DFT results

r2SCAN gives Co3Ag (P-6m2, #187) a density of states within about 0.2 eV of the Fermi level of 0.795 states/eV per atom, a mean Fermi velocity of 3.304 10⁵ m/s, a spin polarisation near the Fermi level of -66.59 %, a shear modulus (Hill average) of 61.81 GPa, a Young's modulus (Hill average) of 164.9 GPa and an elastic constant C11 of 265.5 GPa.
PBEsol gives a neutral Ta-on-Sb antisite defect in Ta5Sb4 (I4/m, #87) (27-atom cell, Sb-rich) a formation energy of 2.75 eV.
r2SCAN predicts that the (0001) facet of Au2ZnGa2 (P-3m1, #164) (10.5 Å film) has a mean distance to the nearest neighbour of 2.642 Å, a distance between the film's outermost nuclei of 9.052 Å and a shortest distance between two atoms of 2.605 Å.
optB88-vdW gives substitutional Co in face-centered cubic iridium (12.5% Co) (remark: doubtful) a density of states within about 0.4 eV of the Fermi level of 1.178 states/eV per atom, a net spin moment of the cell of 0.842 μB and a largest spin moment on one atom of 0.527 μB.
r2SCAN predicts that Ni6Ga2N (Fm-3m, #225) has a density of states within about 0.4 eV of the Fermi level of 0.601 states/eV per atom.
BLYP gives the (001) facet of orthorhombic CaNbO3 (10.9 Å film) a density of states within about 0.2 eV of the Fermi level of 0.351 states/eV per atom.
evGW0@PBEsol gives CdGa2GeN4 (I-42m, #121) a computed band gap of 2.34 eV.
PBEsol gives a neutral Si-on-Co antisite in DyCo2Si2 (I4/mmm) (25-atom cell) a density of states within about 0.4 eV of the Fermi level of 1.392 states/eV per atom, a spin polarisation near the Fermi level of -57.03 %, a net spin moment of the cell of 25.09 μB and a largest spin moment on one atom of 4.794 μB.
MS0 gives a P substitutional on Fe in LiLa2FeO6 (R-3, #148) (1 in 4) (remark: not the ground state; doubtful: it includes the strain energy of another functional's geometry) a substitution energy of -3.30 eV.
HISS predicts that a (110) film of Sr2Au2Bi (about 14 Å thick (on the ordered crystal's own axes)) (remark: doubtful) has a work function of 2.51 eV.
r2SCAN predicts that an Ag substitutional on Cu (next to 2 Cu) in La3NiCu3 (P-1, #2) (1 in 12) has a density of states within about 0.4 eV of the Fermi level of 0.723 states/eV per atom.
LDA predicts that a Hg substitutional on In in MgZrIrIn (F-43m, #216) (1 in 8) has a computed widest gap near the Fermi level of 0.615 eV and a computed gap between filled and empty levels of 0.000 eV.
r2SCAN gives the (111) surface of Ni6Zn2C (Fm-3m) (12.5 Å film) a surface energy of 2.15 J/m².
r2SCAN gives a P substitutional on As (site 1 of 3) in In3Ga2AlAs6 (P1, #1) (1 in 18) a substitution energy of -0.01 eV.
SCAN+rVV10 gives the (110) surface of Ga3PAs2 (C2221) (15.9 Å film) a computed smallest direct gap of 1.282 eV.
PBEsol predicts that AgAuPdSn (P3m1, #156) (remark: without LO-TO splitting) has a highest zone-center phonon of 199 cm⁻¹.
rev-vdW-DF2 predicts that a (100) film of Pt8Al (about 8 Å thick ({110} on the underlying cubic axes)) has a computed band gap of 0.00 eV.
PBEsol gives a Ge substitutional on Si in ZrCoSi (Pnma, #62) (12.5% Ge) a density of states within about 0.4 eV of the Fermi level of 0.710 states/eV per atom.
SCAN predicts that the (100) facet of ordered In0.8Al0.2N (I-4m2, #119) (6.9 Å film) (remark: doubtful: it includes the strain energy of another functional's geometry) has a surface energy of 1.65 J/m².
HISS predicts that Hf5Ru4Ni (P4/mmm, #123) has a computed band gap of 0.00 eV.
r2SCAN predicts that a Cl substitutional on Se in LaPd4Se2 (P42/mnm, #136) (1 in 8) has a substitution energy of 0.53 eV.
r2SCAN+rVV10 gives a neutral Sc vacancy (next to 5 Al, 7 Fe and 4 Sc) in ScFeAl (Amm2, #38) (36-atom cell, from the pure elements) (remark: doubtful: it includes the strain energy of another functional's geometry) a formation energy of 3.19 eV.
SevenNet-0 (machine-learned potential) gives SrZn2P2 (I4/mmm, #139) a bulk modulus of 51 GPa.
PET-OMAD-S (machine-learned potential) predicts that a B substitutional on P in Zr4CuP (P4/mcc, #124) (1 in 4) has a substitution energy of 2.07 eV.
EV93 gives a neutral O vacancy (next to 5 Li and 1 Np) in Li4NpO5 (I4/m, #87) (30-atom cell) a net spin moment of the cell of 5 μB and a largest spin moment on one atom of 2.379 μB.
PET-OMat-S (machine-learned potential) gives As substituting for N (site 1 of 5) in Ga8N5P3 (P3m1) (1 in 15) a substitution energy of 0.50 eV.
LDA gives the (11-20) facet of Au2AgInSb (P3m1, #156) (8.6 Å film) a density of states within about 0.2 eV of the Fermi level of 0.331 states/eV per atom.
r2SCAN predicts that FePd2Au (P4/mmm, #123) (remark: doubtful: it relaxed to a cell whose proportions differ from the given one's by over 8%) has a density of states within about 0.2 eV of the Fermi level of 0.426 states/eV per atom, a mean Fermi velocity of 5.673 10⁵ m/s, a spin polarisation near the Fermi level of -46.96 %, a shear modulus (Hill average) of 45.84 GPa, a Young's modulus (Hill average) of 126.1 GPa and an elastic constant C11 of 216.7 GPa.
vdW-DF2 predicts that TiPtSi (P63mc, #186) has a density of states within about 0.4 eV of the Fermi level of 0.543 states/eV per atom.
r2SCAN gives Sr4Pt2Cd6Al7Ga (I-42m, #121) a computed band gap of 0.00 eV.
r2SCAN+D3(BJ) gives a sheet of HfTaSe2Te2 (C2/m) (1 layer) (remark: doubtful) a work function of 4.79 eV.
WC predicts that a neutral Cs vacancy in Cs2AgAs (Cmcm, #63) (32-atom cell, from the pure elements) (remark: doubtful: it includes the strain energy of another functional's geometry) has a formation energy of 1.66 eV.